Simulation summary

Within HSE06, Al2SnO5 [#8] is found to have a calculated Eg (direct) of 5.08 eV and a calculated Eg^SOC of 4.83 eV.